Calculated properties

crystal & case & method & remark & Gibbs energy of the reactant complex relative to the separated reactants (25 °C) [kJ/mol] & Gibbs energy of the transition state relative to the separated reactants (Si-O forms, Si-C breaks and 3 H transfers, 25 °C) [kJ/mol] & Gibbs energy of the product complex relative to the separated reactants (25 °C) [kJ/mol] \\
\hline
Si(OSiH₃)(OH)₂–CH₃ + H₃PO₄ (aqueous Si–C cleavage, low-k organosilicate cluster model) & explicit solvation by 3 extra waters, 1 molar etchant, direct channel, not via an adduct & LC-ωPBE-D3(BJ)/SMD//B3LYP-D4 & this method missed its lab check & 13.6 & 179.0 & -75.1 \\